Crystal & Symmetry & System & Method & Calculated smallest direct gap [eV] \\
\hline
ScTaO4 & P2/c, No. 13 & with the lattice vectors of ScBiO4 & r2SCAN0 & 6.490 \\